Computed values

formula; system; functional; remark; result
a free-standing (001) film of 7 cation layers cut from monoclinic (P21/c) ZrO2; bare; r2SCAN+rVV10; not checked against measurements; "distance between cation planes 1 and 2, counting inward from the surface (average of top and bottom faces) 2.658 Å; distance between cation planes 2 and 3, counting inward from the surface (average of top and bottom faces) 2.647 Å; distance between cation planes 3 and 4, counting inward from the surface (average of top and bottom faces) 2.638 Å"
free-standing (101) slab of polar orthorhombic (Pca21) Hf₀.₅Zr₀.₅O₂ with 8 cation layers; P along c, Hf and Zr ordered on alternate planes, F substituted for 2 O per 37 Å² on each face, 2 F per O removed; r2SCAN+rVV10; "not checked against measurements; it may have no barrier to the lower form; only metastable"; "cation interlayer distance d_1,2, counted from the positive polar face 1.503 Å; cation interlayer distance d_2,3, counted from the positive polar face 2.053 Å; cation interlayer distance d_3,4, counted from the positive polar face 1.751 Å; cation interlayer distance d_4,5, counted from the positive polar face 1.865 Å; cation interlayer distance d_5,6, counted from the positive polar face 1.807 Å; cation interlayer distance d_6,7, counted from the positive polar face 1.878 Å"
free-standing (101) slab of polar orthorhombic (Pca21) HfO₂ with 4 cation layers; c as the polar axis, uptake of 3 H₂O per surface plus transfer of 1 H⁺ from the positive to the negative surface, cell area 36 Å²; r2SCAN+rVV10; not checked against measurements; "cation interlayer distance d_1,2, counted from the positive polar face 1.679 Å; cation interlayer distance d_2,3, counted from the positive polar face 1.874 Å; cation interlayer distance d_3,4, counted from the positive polar face 1.784 Å"